formula & case & theory & remark & energy relative to 0.75 anatase TiO2 + 0.25 rutile SnO2 [meV per formula unit] \\
\hline
anatase-type TiO₂–SnO₂ superlattice with (001) stacking & 3:1 cation layers per repeat, no external stress & DFT-LDA & not checked against measurements & 133.0 \\